{"compound": "AgIr2Rh3", "space_group": "#156", "system": "-1.5% uniaxial strain along [0001]", "method": "SCAN+rVV10", "mean density of states in a window of roughly ±0.2 eV centred on EF [states/eV per atom]": 1.059, "E(ε) − E(0) [meV/atom]": 3.104, "stress along the uniaxial loading direction (positive for tension) [GPa]": -5.009}
{"compound": "Au5Sn", "space_group": "#155", "method": "LDA", "mean density of states in a window of roughly ±0.2 eV centred on EF [states/eV per atom]": 0.286}
{"compound": "AsSc4Te2Ti", "space_group": "#10", "method": "PBEsol", "remark": "not the ground state", "mean density of states in a window of roughly ±0.2 eV centred on EF [states/eV per atom]": 0.645, "spin polarisation in the vicinity of the Fermi level [%]": -5.49, "Hill-averaged shear modulus GH [GPa]": 24.60, "Young's modulus E in the Hill approximation [GPa]": 65.30, "largest single-site spin moment (m_max) [μB]": 1.635, "Poisson's ratio (Hill)": 0.327}
{"compound": "Ir7Sn", "space_group": "#225", "method": "LDA", "mean density of states in a window of roughly ±0.2 eV centred on EF [states/eV per atom]": 0.799}
{"compound": "Co4IrTa", "space_group": "#216", "system": "-1.5% biaxial strain in the (001) plane", "method": "HSE06", "mean density of states in a window of roughly ±0.2 eV centred on EF [states/eV per atom]": 0.363, "spin polarisation in the vicinity of the Fermi level [%]": -69.91, "largest single-site spin moment (m_max) [μB]": 2.084}
{"compound": "CoFeGaZr", "space_group": "#216", "method": "PBEsol", "mean density of states in a window of roughly ±0.2 eV centred on EF [states/eV per atom]": 0.237, "average Fermi velocity [10⁵ m/s]": 2.466, "Hill-averaged shear modulus GH [GPa]": 97.30, "Young's modulus E in the Hill approximation [GPa]": 249.7, "c11 [GPa]": 316.8, "c12 [GPa]": 129.7}
{"compound": "Al4Ba2Ga3Ge", "space_group": "#115", "system": "+4.5% biaxial strain in the (001) plane", "method": "optB88-vdW", "mean density of states in a window of roughly ±0.2 eV centred on EF [states/eV per atom]": 0.331}
{"compound": "PSiTe2Ti2", "space_group": "#115", "method": "optB88-vdW", "mean density of states in a window of roughly ±0.2 eV centred on EF [states/eV per atom]": 0.340}
{"compound": "Be4FePb", "space_group": "#216", "method": "LDA", "mean density of states in a window of roughly ±0.2 eV centred on EF [states/eV per atom]": 0.204}
{"compound": "Al6Cu3Pt", "space_group": "#156", "system": "+2.4% biaxial strain in the (0001) plane", "method": "PBEsol+SOC", "mean density of states in a window of roughly ±0.2 eV centred on EF [states/eV per atom]": 0.277}
{"compound": "Ni5Si", "space_group": "Cmmm", "system": "+1.6% biaxial strain in the (001) plane", "method": "OFR2", "mean density of states in a window of roughly ±0.2 eV centred on EF [states/eV per atom]": 0.998, "spin polarisation in the vicinity of the Fermi level [%]": -40.01, "largest single-site spin moment (m_max) [μB]": 0.290}
{"compound": "Ga2InSe4", "space_group": "#111", "system": "+1.2% biaxial strain in the (100) plane", "method": "HSE06", "mean density of states in a window of roughly ±0.2 eV centred on EF [states/eV per atom]": 0.271}
{"compound": "CuI6Ru", "space_group": "#12", "method": "r²SCAN+D3(BJ)", "mean density of states in a window of roughly ±0.2 eV centred on EF [states/eV per atom]": 1.008}
{"compound": "Fe2La3O3P2", "space_group": "#139", "system": "+4.5% shear strain between [100] and [001]", "method": "WC", "mean density of states in a window of roughly ±0.2 eV centred on EF [states/eV per atom]": 0.390}
{"compound": "GaMn4Zn", "space_group": "#65", "method": "r2SCAN", "mean density of states in a window of roughly ±0.2 eV centred on EF [states/eV per atom]": 0.928}
{"compound": "Ag5NiPt4", "space_group": "#47", "system": "on the lattice of Co5Pt4Ni", "method": "HSE06", "mean density of states in a window of roughly ±0.2 eV centred on EF [states/eV per atom]": 0.362}
{"compound": "CrTe3", "space_group": "#11", "method": "rev-vdW-DF2", "mean density of states in a window of roughly ±0.2 eV centred on EF [states/eV per atom]": 0.474, "spin polarisation in the vicinity of the Fermi level [%]": 18.61, "largest single-site spin moment (m_max) [μB]": 2.219}
{"compound": "AuBr6Se2", "space_group": "#2", "system": "at 2 GPa", "method": "LDA", "mean density of states in a window of roughly ±0.2 eV centred on EF [states/eV per atom]": 0.311}
{"compound": "CuNb", "space_group": "#129", "method": "PBEsol", "mean density of states in a window of roughly ±0.2 eV centred on EF [states/eV per atom]": 0.961, "average Fermi velocity [10⁵ m/s]": 2.981}
{"compound": "RuV7", "space_group": "#139", "method": "HSE06", "mean density of states in a window of roughly ±0.2 eV centred on EF [states/eV per atom]": 0.797}
{"compound": "CoOsSn4", "space_group": "#97", "method": "r2SCAN", "mean density of states in a window of roughly ±0.2 eV centred on EF [states/eV per atom]": 0.501}
{"compound": "AgCo2AlTe4", "space_group": "I-42m", "method": "vdW-DF-cx", "remark": "not the ground state; doubtful", "mean density of states in a window of roughly ±0.2 eV centred on EF [states/eV per atom]": 0.908}
{"compound": "hexagonal FeGe", "space_group": "P6/mmm", "method": "HSE06", "mean density of states in a window of roughly ±0.2 eV centred on EF [states/eV per atom]": 0.302, "spin polarisation in the vicinity of the Fermi level [%]": -8.52, "Hill-averaged shear modulus GH [GPa]": 60.66, "Young's modulus E in the Hill approximation [GPa]": 148.2, "c11 [GPa]": 201.0, "c12 [GPa]": 53.17}
{"compound": "Au3CoIn2", "space_group": "#156", "method": "optB88-vdW", "mean density of states in a window of roughly ±0.2 eV centred on EF [states/eV per atom]": 0.640, "spin polarisation in the vicinity of the Fermi level [%]": -42.22, "largest single-site spin moment (m_max) [μB]": 1.340}